Computed values

Calculations on orthorhombic sodium lithium iodide Na$_4$LiI$_5$(100) (space group #71) (4.4 Å thick film) with r2SCAN+D4 yield a computed band gap of 4.25 eV. Calculations on tetragonal Zr-Ta-Al compound ZrTa$_2$Al$_4$ (space group #139) with EAM (force field) yield an elastic modulus C$_{44}$ of 26.12 GPa, a VRH Poisson's ratio of 0.410, a v$_L$ (polycrystal) of 4.527 km/s, an isotropic aggregate V$_S$ of 1.764 km/s and a Debye temperature from elastic constants of 225.9 K. With DFT-LDA, we obtain for the Au$_\text{Cu}$ defect in trigonal Pt-Cu compound Pt$_7$Cu$_2$ (space group #162) (1 of 6 replaced) an average DOS within approximately ±0.4 eV of the Fermi level of 1.139 states/eV per atom. Calculations on the Co$_\text{Cr}$ defect (site 2 of 3) in trigonal chromium(III) selenide (space group #163) (1 of 16 replaced) with DFT (PBEsol) yield a substitution energy of 0.53 eV. Calculations on a (11-20)-oriented film of calcium lanthanum silver germanide Ca$_2$LaAg$_2$Ge$_2$ (slab thickness of about 11 Å, indexed in the ordered cell, Ag atoms nearest the surface replaced with Li) with r2SCAN meta-GGA yield a workfunction of 2.89 eV. Calculations on the Pt$_\text{Nb}$ defect (next to 2 Au and 12 Nb) in tetragonal Nb-Au compound Nb$_3$Au$_2$ (space group #139) (1 of 15 replaced) with r2SCAN meta-GGA yield an average DOS within approximately ±0.4 eV of the Fermi level of 0.691 states/eV per atom. Calculations on Zr4MnRh3 (space group P4/mmm) with MACE-MPA-0 (machine-learned potential) yield a Hill-averaged shear modulus G$_H$ of 41.36 GPa, an isotropic Young's modulus in the Voigt–Reuss–Hill (VRH) scheme of 112.9 GPa, an elastic modulus C$_{11}$ of 197.1 GPa, an elastic modulus C$_{12}$ of 102.8 GPa, an elastic modulus C$_{13}$ of 117.1 GPa and an elastic modulus C$_{33}$ of 180.7 GPa. Calculations on monoclinic Al$_2$As$_4$Ga$_3$Sb(010) (space group #8) (6.1 Å thick film) with PET-OMAD-S (machine-learned potential) yield a surface energy γ of 0.67 J m⁻². With optB86b-vdW, we obtain for Nb2Zr2B3 (space group C2/m) an average DOS within approximately ±0.4 eV of the Fermi level of 0.451 states/eV per atom. With HISS, we obtain for a 2D sheet of tetragonal strontium hydride iodide (space group #129) (number of layers: 1) an IP of 7.59 eV. With PBEsol+D3(BJ), we obtain for rhombohedral potassium copper chloride KCuCl$_2$ (space group #166) (remark: doubtful: it includes the strain energy of another functional's geometry) a formation enthalpy of -1.15 eV/atom. Calculations on monoclinic CdGeHgTe$_4$ (space group #5) with r2SCAN meta-GGA yield an average volume per atom of 35.4 Å³/atom. Calculations on rhombohedral H$_4$In$_4$K$_3$RbSb$_4$ (space group #160) with DFT (PBEsol) yield a KInSbH–RbInSbH mixing energy (R3m endmembers as reference) of 0.217 meV/atom. Calculations on hexagonal hafnium vanadium boride HfV$_2$B$_6$(10-10) (space group #191) (9.1 Å thick film) with r2SCAN meta-GGA yield an average DOS within approximately ±0.2 eV of the Fermi level of 0.259 states/eV per atom. With PET-OMAD-S (machine-learned potential), we obtain for the Sc$_\text{Au}$ defect in L12 AuCu$_3$ (1 of 8 replaced) a substitution energy of -0.40 eV. Calculations on monoclinic Ag-Pd-Sn compound Ag$_3$Pd$_2$Sn (space group #5) with HSE06 hybrid DFT yield a formation enthalpy of -0.23 eV/atom.